When Sr2AuO2Cl (R-3m) is calculated with r²SCAN, the computed band gap is 3.0 eV.
We ran PBE0@PBE on Zn3S2Se (P3m1) and found that its computed band gap is 3.4 eV.
We ran r²SCAN on CsRbMgSe2 (I-4m2) and found that its computed band gap is 1.6 eV.
We ran evGW0@r²SCAN on CsBr2 (C2/m) and found that its computed band gap is 4.3 eV.